Calculated properties

According to PBEsol at r2SCAN's lattice, the O-H pair (O_{N}–H_{i}) in AlN (charge state 0, Cs symmetry) has an average H–Al bond length over 2 bonds to the defect H of 1.704 Å and an average O–Al bond length over 2 bonds to the defect O of 1.877 Å.
According to DD-r2SCAN, a Pt-for-Hf substitution in HfZrO4 (space group Pc) (N↑ − N↓ equivalent to 1 μB at q = +1 and 0 μB at q = 0) (remark: the host also self-traps holes; such values missed their lab check) has a vertical emission energy for radiative capture of a hole by the defect in charge state 0 of 0.40 eV and an E_opt (vertical), hole photoionization to the valence band from charge +1 of 2.46 eV.
According to harmonic transition-state theory on optB88-vdW//rev-vdW-DF2, the NH3* + F* -> NH2* + HF* step on the Al-terminated RuAl(100) slab (remark: the same calculation in rev-vdW-DF2 missed its lab check on barriers; a lower minimum lies just before the saddle) has a 200 °C forward rate constant per site at unit coverages, log10(k/s⁻¹) of -5.8, a 300 °C forward rate constant per site at unit coverages, log10(k/s⁻¹) of -2.7 and a 400 °C forward rate constant per site at unit coverages, log10(k/s⁻¹) of -0.5.
According to r2SCAN ΔSCF on r2SCAN+rVV10 geometries, a B atom (in C6H19BHfN3O2; bonded to 2 O, and to O of the surface) of the adsorbed product of the step B-O-H* + Hf(NMe2)4 → B-O-Hf(NMe2)3* + HNMe2 (earlier: BCl3 binds at O-H and loses Cl as HCl, then H2O replaces the grafted group's Cl with OH, releasing HCl (twice)) on OH-terminated α-cristobalite SiO2(101) bearing 4.9 single Si–OH groups per square nanometer (coverage 0.61 × 10¹⁴ cm⁻²) (remark: not checked against measurements; the product may have lower forms) has a B 1s binding-energy shift excluding final-state relaxation, relative to B coordinated to 3 Cl in gaseous BCl3 of -1.63 eV.
At the scalar-relativistic ωB97M-V level, the isolated neutral K–Ca diatomic system (lowest electronic state found, unrestricted calculation) (remark: unlike r2SCAN's) shows a N↑ − N↓ at 0.25 Å separation of 1.
According to HSE06 on r2SCAN+rVV10 geometries, O-deficient monoclinic HfO2 (P21/c) with 6.25% of O sites vacant and uncompensated (relaxed lattice, Hf32O60 simulation cell) (remark: not checked against measurements) has a ΔE relative to the polar Pca2_1 phase of -54.1 meV per formula unit.
According to optB88-vdW//r2SCAN+rVV10, the reaction CH3S* + H2O → MeSH + OH* at a full inhibitor layer of methanethiol (bound by MeSH → CH3S* + ½ H2; 6.1 per nm²) on bare copper(111) (1.48 nm² periodic slab model) (remark: r2SCAN+rVV10 missed its lab check on layers' densities and losses) has an energy change of reaction from isolated reactants to adsorbed products of 0.62 eV, an overall energy change of reaction from isolated reactants to isolated products of 0.99 eV and a by-product desorption energy of 0.37 eV.
According to r2SCAN+rVV10, SF6 on 1 ML H-capped Si(110) (one H atop each top Si) (molecularly adsorbed at 0.80 per nm²) has a minimum nonbonded F(ads)···Si(surf) distance of 3.48 Å and a largest change in S-F bond length on adsorption of 0.002 Å.
At the HSE06 on r2SCAN geometries level, an In atom (with a share of the trapped electrons; neighbours O at 2.07, 2.17, 2.25 and 2.40 Å; nearest metal In at 2.92 Å; 3.01 Å from the defect) at interstitial H (charge -1; as a hydroxyl; nearest metals In at 2.5 Å, In at 2.7 Å, Zn at 2.7 Å, In at 2.7 Å and In at 2.9 Å) in underdense amorphous InGaZnO4 of density 5.53 g/cm³ (remark: such values missed their lab check, which had only other elements; a learned potential made the glass; metals trap two of the electrons, and in HSE06 such forms are almost never as stable as charge +1; includes a lasting rearrangement of the glass) shows a quadrupole coupling constant C_Q of ¹¹⁵In of -194 MHz and a quadrupolar asymmetry parameter ηQ of 0.76.
According to HSE06 on r2SCAN geometries, 1/2[1-10](111) slip in InAs (space group F-43m) (shuffle set, n = 10×10²⁰ cm⁻³) (remark: not checked against measurements; the cell has little or no gap) has an unstable SFE with both in-plane and out-of-plane relaxation of 593 mJ/m².
At the r2SCAN-D4//ωB97X-D3(BJ) level, gaseous MoCl3(OEt)⁻ (quartet, anion of: trichloro(ethoxo)molybdenum) (remark: the doublet is spin-contaminated, so the true gap may differ much) shows an electronic energy difference E(doublet) − E(quartet) of 0.51 eV.
At the rev-vdW-DF2 level, interstitial H inside the layer in free-standing monolayer 2H-WS2 shows a q at EF = E_VBM + Eg/2 of 1 e.